Calculated properties

According to r²SCAN+rVV10, the reaction Mo(CO)6 → Mo(CO)5* + CO* at a full inhibitor layer of benzenethiol (bound by PhSH → C6H5S* + ½ H2; 2.8 per nm²), less one molecule per cell, on bare TiN(100) (1.78 nm² cell) (remark: the inhibitors move aside, over an unknown barrier) has a Bader charge of the reacting Ti atom at the transition state of 1.85 e, a Bader charge of the reacting Mo atom at the transition state of 1.47 e and a Bader charge of the reacting C atom at the transition state of 0.63 e.
According to r²SCAN+rVV10, the reaction Si3H8 → SiH(SiH3)2* + H* (opening one of the surface's Si-Ge bonds) on Si0.5Ge0.5(100)-(2×1), with one H on each dimer atom (1.22 nm² cell) (remark: not checked against measurements; one random arrangement of the alloy) has a reaction energy (from the separated reactants to the adsorbed products) of -0.44 eV.
According to transition-state theory on HSE06-D3(BJ)//r²SCAN+rVV10, tricarbonyl(trimethylenemethane)ruthenium adsorbed on a full inhibitor layer of phenylphosphonic acid (bound by PhPO3H2 + OH* → PC6H6O3* + H2O; 3.4 per nm²) on amorphous SiO2 with 4.1×10¹⁴ OH/cm² (cell footprint 1.45 nm²) (remark: not checked against measurements; one patch of a glass that a learned potential made; the slab has a lower form; with estimated vibrations) has a Arrhenius activation energy of molecular desorption (250 °C) of 0.49 eV, a log10 of the rate constant of molecular desorption in s⁻¹ (150 °C) of 11.7 and a log10 of the rate constant of molecular desorption in s⁻¹ (250 °C) of 12.9.
According to HSE06-D3(BJ)//r²SCAN+rVV10, the reaction Mo(CO)6 → Mo(CO)5* + CO on hydroxylated monoclinic HfO2(-111), with 2.3 terminal OH and 2.3 bridging OH per nm² (1.31 nm² cell) (remark: r2SCAN+rVV10 missed its lab check on barriers) has an activation barrier (from the adsorbed state) of 1.31 eV and a transition-state energy (relative to the separated reactants) of 0.33 eV.
At the r²SCAN+rVV10 level, triethylaluminium adsorbed on a full inhibitor layer of aniline (bound by aniline → C6H6N* + ½ H2; 2.7 per nm²), less one molecule per cell, on W(110) (clean surface) (cell footprint 1.48 nm²) shows a shortest distance from the molecule's Al to the surface's W of 2.79 Å and a height of the precursor's Al above the undisturbed layer's top heavy atom of -0.1 Å.
According to transition-state theory on optB88-vdW//r²SCAN+rVV10, the reaction [C4H9S]* + MoCl5 → Cl* + [C4H9S]MoCl4 at a full inhibitor layer of butanethiol (bound by BuSH → C4H9S* + ½ H2; 5.9 per nm²), less one molecule per cell, on bare Cu(100) (1.01 nm² cell, gas at 10 Pa) (remark: not checked against measurements; from a constrained structure, not a true saddle; the adsorbed precursor is ionized, so this holds only at about one per cell; the reference layer relaxed to a lower form; the top may be a constrained point on the way into the layer; with estimated vibrations) has a log10 of the net rate per site in s⁻¹, ignoring competing reactions (250 °C) of 3.7, a log10 of the net rate per site in s⁻¹, ignoring competing reactions (400 °C) of 4.1 and a log10 of the net rate per site in s⁻¹, ignoring competing reactions (550 °C) of 4.0.
According to r²SCAN+rVV10, the reaction C4H10O3P* + H2O → BuPO3H2 + OH* at a full inhibitor layer of butylphosphonic acid (bound by BuPO3H2 → PC4H10O3* + ½ H2; 4.8 per nm²) on Pt(111) (clean surface) (cell footprint 1.67 nm²) has a H-C distance at the transition state (a bond that the reaction forms) of 1.35 Å, a O-H distance at the transition state (a bond that the reaction breaks) of 1.50 Å, a C-Pt distance at the transition state (a bond that the reaction breaks) of 2.26 Å, a lower bound on the transition state's imaginary frequency of 998 cm-1 and a zero-point correction to the transition-state energy (relative to the separated reactants) of -0.06 eV.
According to transition-state theory on optB88-vdW//r²SCAN+rVV10, the reaction HfCl4 → HfCl3* + Cl* at a full inhibitor layer of aniline (bound by aniline → C6H6N* + H*; 3.6 per nm²) on clean CoSi2(111) terminated by a Si-Co-Si trilayer (1.10 nm² supercell, gas pressure 10 Pa) (remark: not checked against measurements; from a constrained structure, not a true saddle; the product can fall back, so it assumes a further step that takes 1 s; the top may be a constrained point on the way into the layer; with estimated vibrations) has a log10 of the net rate per site in s⁻¹, ignoring competing reactions (150 °C) of -14.0, a log10 of the net rate per site in s⁻¹, ignoring competing reactions (250 °C) of -13.8 and a log10 of the net rate per site in s⁻¹, ignoring competing reactions (350 °C) of -13.7.